compound & symmetry & case & theory & remark & pair interaction energy (negative = attractive) [eV] \\
\hline
Bi2 Cd9 Mg6 Se13 & P1 & small pair separation & Hartree-Fock & doubtful: the reference from which the result counts may be unsound & -0.380 \\
Ge5 Pb1 Rh8 Si2 & Pm & well-separated dopants & PET-MAD-S 1.6 (machine-learned potential) & - & -0.156 \\
Al7 Ga6 Si1 Sr2 & Immm & small pair separation & r²SCAN+SOC & doubtful: it includes the strain energy of another functional's geometry & 0.220 \\
Al19 Mg1 Mo4 & P1 & middle dopant–dopant configuration & HSE03 & doubtful: it includes the strain energy of another functional's geometry & 0.193 \\
Ga1 Pb5 S1 Te5 & P1 & small pair separation & PET-MAD-S 1.6 (machine-learned potential) & - & 0.179 \\
Cd1 Hf5 Si4 & Imma & well-separated dopants & MACE-MPA-0 (machine-learned potential) & - & 0.408 \\
Al7 Ge1 Ti4 & C2 & middle dopant–dopant configuration & HSE06 hybrid DFT & doubtful: it includes the strain energy of another functional's geometry & 0.082 \\
Pd9Te16N2 & R3m & far pair & MACE-MPA-0 (machine-learned potential) & - & -0.170 \\
Cu7 Pd1 Sr8 & Amm2 & small pair separation & BEEF-vdW & doubtful: it includes the strain energy of another functional's geometry & 0.174 \\
Li6 Nb2 O6 P1 & P1 & well-separated dopants & DFT (PBEsol) & doubtful: the reference from which the result counts may be unsound & -0.018 \\
As1 Cd6 S2 Se5 Zn2 & P3m1 & well-separated dopants & WC & doubtful: it includes the strain energy of another functional's geometry & 0.047 \\
Al9 Ga2 In1 P6 Sb6 & P1 & middle dopant–dopant configuration & DFT (PBEsol) & doubtful: the reference from which the result counts may be unsound & 0.096 \\
Al11 Mn6 Tl1 & P1̄ & well-separated dopants & HSE03 & not the ground state; doubtful: it includes the strain energy of another functional's geometry & -0.102 \\
Al5 Ge1 In6 P10 Sb2 & P3m1 & middle dopant–dopant configuration & GFN1-xTB (tight binding) & doubtful: it includes the strain energy of another functional's geometry & 0.161 \\
Ag1 Au5 Ga6 Zn3 & C2/m & well-separated dopants & PET-OMat-S (machine-learned potential) & - & -0.020 \\
Mo3 Pd1 Rh5 Zr9 & P3̄1m & small pair separation & HSE03 & doubtful: it includes the strain energy of another functional's geometry & -0.009 \\
Ga6 Hf6 Ni1 Pd5 & P3 & well-separated dopants & TM & doubtful: it includes the strain energy of another functional's geometry & -0.017 \\
Ag2 Au3 Cu12 Zn10 & C2 & well-separated dopants & CHGNet 0.3.0 (machine-learned potential) & - & -0.011 \\
Cu4 Mg2 S2 Sb1 Si2 Te5 & P1 & well-separated dopants & DFT (PBEsol) & - & -0.018 \\
Ag10 Cu5 Fe1 & Cm & small pair separation & SevenNet-0 (machine-learned potential) & - & -0.443 \\
Ga3 In12 N13 Si2 & P1 & small pair separation & SCAN0 & doubtful: it includes the strain energy of another functional's geometry & -3.300 \\
Au11 Cu1 Si2 & Cm & well-separated dopants & r²SCAN+SOC & doubtful: it includes the strain energy of another functional's geometry & 0.076 \\
I1 K4 Sb2 Se7 Y2 & Cm & small pair separation & r2SCAN meta-GGA & doubtful & -0.425 \\
Rh25 Zr2 & R3̄m & well-separated dopants & GFN1-xTB (tight binding) & - & -0.181 \\